DFT results

Calculations on zincblende Al0.75Sc0.25N with 2.08% Gd cation substitution (stress-free, one quasi-random Al35Sc12GdN48 cell) with DFT (LDA) (remark: not checked against measurements) yield an energy relative to the wurtzite phase of 104.2 meV per formula unit. Calculations on zincblende AlN with 16.7% B cation substitution (stress-free, one quasi-random Al40B8N48 cell) with DFT (r2SCAN) (remark: not checked against measurements) yield an energy relative to the wurtzite phase of 33.0 meV per formula unit. Calculations on zinc blende AlN co-doped with 4.17% Ca and 4.17% Ti on the cation sites (stress-free, one quasi-random Al44Ca2Ti2N48 cell) with HSE06 on r²SCAN+rVV10 geometries (remark: not checked against measurements) yield an energy relative to the wurtzite phase of 72.9 meV per formula unit. Calculations on zincblende AlN with 33.3% Sc cation substitution (stress-free, one quasi-random Al32Sc16N48 cell) with r²SCAN+rVV10 (remark: not checked against measurements) yield an energy relative to the wurtzite phase of 119.3 meV per formula unit. With DFT (PBEsol), we obtain for (Zn, Hf)-codoped AlN in the rocksalt structure (16.7% and 16.7% of cation sites, respectively) (stress-free, one quasi-random Al32Zn8Hf8N48 cell) (remark: the same calculation in r2SCAN+rVV10 missed its lab check) an energy relative to the wurtzite phase of 177.4 meV per formula unit. With DFT (r2SCAN), we obtain for rock-salt GaN with 6.25% of the cations replaced by Be and 2.08% of the N atoms removed for charge neutrality (stress-free, one quasi-random Ga45Be3N47 cell) (remark: the same calculation in r2SCAN+rVV10 missed its lab check) an energy relative to the wurtzite phase of 871.4 meV per formula unit. With DFT (PBEsol), we obtain for planar-constrained hexagonal h-AlN with 33.3% of the cations replaced by Sc (stress-free, one quasi-random Al32Sc16N48 cell) (remark: not checked against measurements) an energy relative to the wurtzite phase of 40.7 meV per formula unit. With r²SCAN+rVV10, we obtain for zincblende AlN with 4.17% Y cation substitution (stress-free, one quasi-random Al46Y2N48 cell) (remark: not checked against measurements) an energy relative to the wurtzite phase of 55.9 meV per formula unit.